Computed values

Compound	Symmetry	Case	Method	Remark	Result	measured
rhombohedral Gd8PbO13	R-3m, no. 166	-	DFT-HSE06	-	theoretical E_g^dir 3.26 eV	-
rhombohedral Cd2HgO3	R-3m, no. 166	neutral Cd vacancy (V_{Cd}), Cd-rich chemical potentials	DFT-r2SCAN	-	defect formation energy 5.30 eV	-
monoclinic Ta12ScBi3O36	Pm, no. 6	-	r2SCANh	-	E_f -2.89 eV per atom	-
trigonal InSc28As18Te14	P-3m1, no. 164	ISPIN = 1	r2SCAN+rVV10	-	E_f -1.48 eV per atom	-
Tl2HfO3	Pnma	-	DFT-r2SCAN	-	calculated density 9.90 g cm⁻³; cohesive energy per atom 5.40 eV per atom	-
rhombohedral Zr16U16C31	R3m, no. 160	ISPIN = 1	DFT-r2SCAN	-	calculated density 10.42 g cm⁻³; cohesive energy per atom 7.19 eV per atom; total density of states (TDOS) at E_F 0.726 per eV per atom	-
ZrSiS	P4/nmm	-	DFT-r2SCAN	-	calculated density 4.90 g cm⁻³; cohesive energy per atom 5.79 eV per atom; total density of states (TDOS) at E_F 0.12 per eV per atom	density 4.91 g/cm³ (tetragonal, directly measured density)
tetragonal Al5Cu2PtNi2	P4/mmm, no. 123	-	DFT-r2SCAN	-	magnetic moment per atom 0.00 μB per atom	-
triclinic SnIn7CAs7S32	P1, no. 1	-	r2SCAN+rVV10	-	calculated density 3.46 g cm⁻³; formation energy ΔE_cp relative to the most competing phases 122 meV atom⁻¹; cohesive energy per atom 3.37 eV per atom	-
trigonal Al2BeThYSi3	P3m1, no. 156	-	DFT-r2SCAN	-	K_0 96 GPa	-
orthorhombic Bi2Se2S	Pnma, no. 62	-	r2SCAN+rVV10	-	calculated density 7.45 g cm⁻³; formation energy ΔE_cp relative to the most competing phases 10 meV atom⁻¹; cohesive energy per atom 3.13 eV per atom	-
BiAsO3	P21/c	-	DFT-HSE06	-	theoretical E_g^dir 4.27 eV; theoretical E_g (with SOC) 3.72 eV	-
orthorhombic Cu4Fe7Si3	Cmmm, no. 65	-	DFT-r2SCAN	-	E_f -0.14 eV per atom	-
orthorhombic Cs3SbO4	Pmmn, no. 59	-	DFT-HSE06	-	theoretical E_gap 4.53 eV	-
monoclinic HgKB2CN	Cm, no. 8	-	r2SCAN+rVV10	the magnetic order is undecided	magnetic moment per atom 0.04 μB per atom	-
monoclinic InScAg2S4	P2/m, no. 10	-	r2SCAN+rVV10	-	theoretical E_g^dir 1.49 eV	-